DFT results

We ran DFT-LDA on Sr2HgGe (P4/mmm, no. 123) (P4/mmm-ordered, unlike-pair fraction 33%) (remark: doubtful) and found that its energy relative to the Fm-3m ordering is 60.25 meV/atom.

When Co2MnGa (P4/mmm, no. 123) (P4/mmm-ordered, unlike-pair fraction 33%) is calculated with PET-OMat-S (machine-learned potential), the energy relative to the Fm-3m ordering is 63.57 meV/atom.

We ran MACE-MPA-0 (machine-learned potential) on ScAgIn2 (P4/mmm, no. 123) (P4/mmm-ordered, unlike-pair fraction 67%) (remark: doubtful: the cells may differ in a second way, such as a distortion that only some of them made, so their differences needn't come from the stated change) and found that its energy relative to the Fm-3m ordering is -108.3 meV/atom.

We ran DFT (PBEsol) on strontium aluminum niobate (P4/mmm, no. 123) (P4/mmm-ordered, unlike-pair fraction 67%) and found that its energy relative to the Fm-3m ordering is 42.55 meV/atom.

When MgZrNi2 (P4/mmm) (P4/mmm order with 67% unlike pairs) is calculated with EAM (force field), the energy relative to the Fm-3m ordering is -44.58 meV/atom.

We ran vdW-DF on Na2ScRuO6 (P4/mmm, no. 123) (P4/mmm-ordered, unlike-pair fraction 67%) (remark: doubtful: it includes the strain energy of another functional's geometry) and found that its energy relative to the Fm-3m ordering is 54.66 meV/atom.

We ran MACE-MPA-0 (machine-learned potential) on NbWMn2 (P4/mmm) (P4/mmm order with 33% unlike pairs) and found that its energy relative to the Fm-3m ordering is -3.302 meV/atom.

When Ba2ZrGeO6 (P4/mmm) (P4/mmm order with 33% unlike pairs) is calculated with HSE06 hybrid DFT, the energy relative to the Fm-3m ordering is 50.78 meV/atom.

When Cs2LuInI6 (P4/mmm, no. 123) (P4/mmm-ordered, unlike-pair fraction 33%) is calculated with WC (remark: doubtful: it includes the strain energy of another functional's geometry), the energy relative to the Fm-3m ordering is 75.09 meV/atom.

When Pd2AuTl (Pm-3m) is calculated with WC (remark: doubtful: it includes the strain energy of another functional's geometry), the energy relative to the Fm-3m ordering is 38.64 meV/atom.

We ran BEEF-vdW on VCo2Ga (Pm-3m, no. 221) (remark: doubtful: it includes the strain energy of another functional's geometry) and found that its energy relative to the Fm-3m ordering is 57.99 meV/atom.

We ran HSE06 hybrid DFT on Rh2AgGe (P4/mmm, no. 123) (P4/mmm-ordered, unlike-pair fraction 33%) (remark: doubtful: it includes the strain energy of another functional's geometry) and found that its energy relative to the Fm-3m ordering is -106.7 meV/atom.

When Cs2PbHgCl6 (P4/mmm, no. 123) (P4/mmm-ordered, unlike-pair fraction 33%) is calculated with r2SCAN meta-GGA, the energy relative to the Fm-3m ordering is 7.493 meV/atom.

When Ca6SnSiO2 (P4/mmm) (P4/mmm order with 33% unlike pairs) is calculated with DFT (PBEsol), the energy relative to the Fm-3m ordering is -4.025 meV/atom.

We ran HISS on magnesium hexafluorozirconate (P4/mmm, no. 123) (P4/mmm-ordered, unlike-pair fraction 67%) (remark: doubtful: it includes the strain energy of another functional's geometry) and found that its energy relative to the Fm-3m ordering is 88.60 meV/atom.

When ordered PbHf0.5Ti0.5O3 (P4/mmm, no. 123) (P4/mmm-ordered, unlike-pair fraction 33%) is calculated with TPSS (remark: doubtful: it includes the strain energy of another functional's geometry), the energy relative to the Fm-3m ordering is 13.03 meV/atom.